Computed values

compound	case	method	remark	threshold recoil energy E$_{th}$ [eV]	threshold recoil energy divided by the unrelaxed removal energy
H-passivated Si(100)-2×1 (one H on every dimer atom) after an uptake of 3.4 HF/nm²	recoil ejection of H from the surface, hydrogen at a depth of 1.92 Å from the slab's highest atom, attached through 1 H–Si bond, recoiling perpendicularly outward, 0 K, 1.18 nm² cell	r2SCAN molecular dynamics	this method missed its lab check on differences between elements' cohesive energies	3.61	1.03